Compound, Symmetry, System, Functional, Result
GeSi3, P2/m, +2.4% biaxial strain in the (001) plane, r2SCAN meta-GGA, lowest zone-center optical phonon frequency (negative if imaginary) 89.49 1/cm
SnGe3Si2N8, #6, (001) in-plane biaxial strain of +0.5%, DFT (PBE), calculated E_g^dir 2.021 eV